{"formula": "indium aluminum phosphide (InAl₃P₄)", "sg": "No. 215", "case": "N in an interstitial position (Nᵢ), alloy with ordered site occupancies, growth conditions best suited to forming the defect, μ_N − μ_N(elemental) = -1.76 eV", "xc": "r2SCAN with HSE06 band edges", "remark": "a lower state may be missing; not checked against measurements", "E_form (EF at midgap) [eV]": 3.51}
{"formula": "Ge4Se3S", "sg": "P-1", "case": "Sn on Se's site, an ordered alloy, on the 2i site with 3 Ge neighbours at a mean 2.57 Å, with the pure elements as reservoirs", "xc": "rev-vdW-DF2 with HSE06 band edges", "remark": "not checked against measurements", "E_form (EF at midgap) [eV]": 2.00, "defect charge state q (EF at midgap) [e]": 0.00}